Computed values

When volume diffusion of thorium in iridium is calculated with PBEsol (remark: the same calculation in r2SCAN missed its lab check), the E_m of the Th–vacancy complex on Ir sites is 2.65 eV.